{"compound": "Al at the coincidence interface of Ir(111) with bcc Ta(110)", "system": "one solute atom per 0.77 nm², matched at 6:5 surface cells, rotated by 19.5°, Ta strained by 0.8% and -1.3%", "method": "DFT-r2SCAN", "remark": "not checked against measurements; an idealized interface, with no sites tried inside the Ta", "E_seg,min (from a bulk Ir substitutional site, negative if bound) [eV]": -0.04}
{"compound": "F segregant at the Al-terminated Ir(111)/α-Al₂O₃(0001) coincidence interface", "system": "substituting on the most compressed Ir site, one solute atom per 0.77 nm², matched at 3:1 surface cells, rotated by 30°, Al2O3 strained by -1.1% and -1.1%", "method": "DFT-r2SCAN", "remark": "not checked against measurements; an idealized interface, with no sites tried inside the Al2O3; the cell's two interfaces act on each other across the thin layer", "solute binding energy relative to a substitutional site in bulk Ir, negative if bound [eV]": -0.68}
{"compound": "P at the Σ5 (210)[001] symmetric tilt grain boundary in fcc Ir", "system": "one solute atom per 0.83 nm²", "method": "DFT-PBEsol", "remark": "the same calculation in r2SCAN missed its lab check", "E_seg,min (from a bulk Ir substitutional site, negative if bound) [eV]": -2.13}
{"compound": "Ru at the coincidence interface of Ir(111) with Ti-terminated TiN(111)", "system": "substituting on the most open Ir site, one solute atom per 1.02 nm², matched at 16:13 surface cells, rotated by 13.9°, TiN strained by 0.8% and 0.8%", "method": "DFT-r2SCAN", "remark": "not checked against measurements; an idealized interface, with no sites tried inside the TiN", "solute binding energy relative to a substitutional site in bulk Ir, negative if bound [eV]": 0.43}
{"compound": "Co segregant at the O-terminated Ir(111)/SiO₂(0001) coincidence interface (SiO₂ as α-quartz)", "system": "one solute atom per 0.83 nm², matched at 13:4 surface cells, rotated by 13.9°, SiO2 strained by -0.4% and -0.4%", "method": "DFT-PBEsol", "remark": "not checked against measurements; an idealized interface, with no sites tried inside the SiO2; the partner has distorted", "E_seg,min (from a bulk Ir substitutional site, negative if bound) [eV]": -0.18}
{"compound": "interfacial Al in the Ir(111)/Si₃N₄(0001) coincidence interface (beta polymorph of Si₃N₄)", "system": "substituting on the most compressed Ir site, one solute atom per 1.60 nm², matched at 25:3 surface cells, rotated by 30°, Si3N4 strained by 3.2% and 3.2%", "method": "DFT-r2SCAN", "remark": "not checked against measurements; an idealized interface, with no sites tried inside the Si3N4", "solute binding energy relative to a substitutional site in bulk Ir, negative if bound [eV]": 0.40}
{"compound": "Si at the coincidence interface of Ir(111) with Si-terminated 3C-SiC(111)", "system": "one solute atom per 0.77 nm², matched at 4:3 surface cells, rotated by 30°, SiC strained by 1.9% and 1.9%", "method": "DFT-PBEsol", "remark": "not checked against measurements; an idealized interface, with no sites tried inside the SiC", "E_seg,min (from a bulk Ir substitutional site, negative if bound) [eV]": -0.48}
{"compound": "Th at the Ir(111)/N-terminated wurtzite AlN(0001̄) coincidence interface", "system": "one solute atom per 0.77 nm², matched at 4:3 surface cells, rotated by 30°, AlN strained by 1% and 1%", "method": "RPBE", "remark": "not checked against measurements; an idealized interface, with no sites tried inside the AlN", "E_seg,min (from a bulk Ir substitutional site, negative if bound) [eV]": -3.67}
{"compound": "Cl segregated to the Ir(111)/Ru(0001) coherent interface", "system": "substituting for Ir 0.4 Å from the interface plane, one solute atom per 0.77 nm², matched at 1:1 surface cells, rotated by 0°, Ru strained by 0.5% and 0.5%", "method": "DFT-r2SCAN", "remark": "not checked against measurements; an idealized interface, with no sites tried inside the Ru", "solute binding energy relative to a substitutional site in bulk Ir, negative if bound [eV]": -0.70}